Simulation summary

Cs2Mn(SeO4)2·6H2O (#14); r2SCAN+U; bulk over shear modulus: 2.92; longitudinal sound speed: 3.35 km/s; transverse sound speed: 1.62 km/s; mean sound speed: 1.82 km/s; Debye temperature: 233 K; minimum lattice thermal conductivity: 0.68 W/(m K)
SrMgZn11 (#12); r2SCAN meta-GGA; reflectance (450 nm): 77 %; reflectance (550 nm): 77 %; reflectance (633 nm): 77 %; reflectance (650 nm): 77 %
Ba2AuZn6Ga (#12); r2SCAN meta-GGA; unscreened plasma energy of free electrons: 3.09 eV; least unscreened plasma energy over polarisations: 2.64 eV; lowest plasmon: 10.42 eV; plasmonic quality −ε1/ε2 at 633 nm: 0.30; sunlight absorbed by an opaque piece: 38 %; daylight through a 10 nm film: 23 %
BiGaSe3 (#40); HSE06 hybrid DFT; computed band gap: 1.9 eV
Ba2RhZn2 (#12); r2SCAN meta-GGA; colour CIELAB (L*): 79; colour CIELAB (a*): -1; colour CIELAB (b*): -1; colour CIELAB (C*): 1
W2MoTe2Se4 (#156); r2SCAN+rVV10 shifted to the HSE06 gap; refractive index at long wavelengths: 3.63; electronic permittivity: 13.2; refractive index at 589 nm: 4.33; birefringence at long wavelengths: 0.796; birefringence at 589 nm: 1.265; onset of direct absorption at 1 per μm: 1.49 eV
InGaSe3 (#36); r2SCAN+rVV10; quadrupole coupling size (Ga): 13.6 MHz; highest NQR line (Ga): 7.61 MHz
La3AuGa3Ge2 (#189); r2SCAN meta-GGA; electrons per atom (filled shells, La 5d): 2.2; band centre from the Fermi level (filled shells, La 5d): -2.54 eV; electrons per atom (filled shells, La 4f): 0.2; band centre from the Fermi level (filled shells, La 4f): -1.89 eV; electrons per atom (filled shells, Au 5d): 9.4; band centre from the Fermi level (filled shells, Au 5d): -5.43 eV